First-principles data

r2SCAN's bands fitted to HSE06's (with spin-orbit coupling) gives clinopyroxene magnesium metagermanate a HSE06 band gap of the underlying bands, including spin–orbit coupling of 4.59 eV.

r2SCAN's bands fitted to HSE06's (with spin-orbit coupling) gives Sr4ZrN4 (#2) a HSE06 band gap of the underlying bands, including spin–orbit coupling of 1.79 eV.